Computed values

compound & symmetry & case & method & remark & result \\
\hline
Be1 I6 Zr1 & Cm & - & DFT-r2SCAN & - & shear modulus 6 GPa; Young's modulus 15 GPa \\
PbPa2O6 & P-31m & (0001) surface & DFT-r2SCAN & - & ionization potential 6.06 eV \\
Ge1 H2 O6 Te1 & P1 & - & DFT-HSE06 & - & calculated band gap 4.28 eV \\
Br6 Lu3 Tb1 & P2/m & - & r2SCAN+rVV10 & - & energy of formation -1.65 eV per atom \\
Au1 Ba1 Lu1 Se3 & Cmcm & - & DD-r2SCANH with spin-orbit coupling & - & excess of the least direct gap over the band gap by DD-r2SCANH 0.22 eV \\
Cd2 W1 Zr2 & I4/mmm & (001) face & DFT-r2SCAN & - & surface energy 0.97 J/m² \\
Bi1 K1 O1 Te1 & P4/nmm & - & DFT-HSE06 & - & volume 25.1 Å³ per atom \\
Ir1 Sn3 & Cmce & (311) face & DFT-r2SCAN & - & work function 4.25 eV \\
tetragonal Mn$_{3}$Ge & I4/mmm & - & DFT-r2SCAN & - & volume 12.8 Å³ per atom \\
CuNiVO4 & Cmcm & - & r2SCAN+U & - & energy of formation -1.66 eV per atom \\
Hf2 O6 Th1 & C2/c & (31-1) face & band alignment (HSE06, as a correction to r2SCAN) & about 0.9 eV more on a face of like energy & barrier for electrons from GaN by HSE06 1.60 eV \\
Lu1 N4 Zr3 & Pm-3m & (100) face & DFT-r2SCAN & - & surface energy 1.50 J/m² \\